| compound | symmetry | method | cell volume per atom [A^3/atom] |
|---|---|---|---|
| BaTl₂Ga₂ | #139 | DFT-r2SCAN | 27.4 |